Calculated properties

Ru(CH2C(CH)CH2)(C6H6) adsorbed on Ru(0001) precovered with 12.6 O per nm², 1.59 nm² cell by rev-vdW-DF2 (remark: this method missed its lab check on clean surfaces) -> formation energy w.r.t. Ru(s) + CH<sub>4</sub>(g) + H<sub>2</sub>(g) 11.48 eV, adsorption energy difference from the bare surface (positive if weaker) 2.94 eV